DFT results

crystal  space group  method  remark  net magnetic moment μ [Bohr magnetons per atom]
praseodymium platinum boride PrPt<sub>6</sub>B<sub>2</sub>  P6/mmm, No. 191  r2SCAN+rVV10  4f moments left out  0.00
magnesium copper tin phosphide MgCuSn<sub>3</sub>P<sub>5</sub>  C2, No. 5  r2SCAN+rVV10  -  0.00
intermetallic ScRu<sub>2</sub>In  Fm-3m, No. 225  LDA  -  0.00
lithium strontium phosphide Li<sub>4</sub>SrP<sub>2</sub>  R-3m, No. 166  r2SCAN  -  0.00
barium manganese sulfide BaMnS<sub>3</sub>  P6<sub>3</sub>/mmc, No. 194  r2SCAN  -  0.00
NaAsTe2  Ccc2  r2SCAN+rVV10  -  0.00
intermetallic CoBeAl  I4mm, No. 107  r2SCAN  the magnetic order is undecided  0.11
thorium cobalt phosphide ThCoP  Pnma, No. 62  r2SCAN  -  0.00
scandium ruthenium carbide Sc<sub>3</sub>RuC<sub>4</sub>  Immm, No. 71  r2SCAN  -  0.00
Mg2Hg2Al  I4mm  r2SCAN  -  0.00
Bi<sub>2</sub>YO<sub>3</sub>Cl<sub>3</sub>  Pmmn, No. 59  r2SCAN+D4  -  0.00
SrAgTeF  P4/nmm, No. 129  r2SCAN+rVV10  -  0.00
rubidium silver zinc telluride RbAgZnTe<sub>2</sub>  P2<sub>1</sub>/c, No. 14  r2SCAN+rVV10  -  0.00
intermetallic LiAgAl<sub>2</sub>  P4/mmm, No. 123  r2SCAN  -  0.00
hP6-tungsten diboride  -  r2SCAN  -  0.00
magnesium zinc tantalum oxide Mg<sub>3</sub>ZnTa<sub>2</sub>O<sub>9</sub>  P3c1, No. 158  r2SCAN+rVV10  -  0.00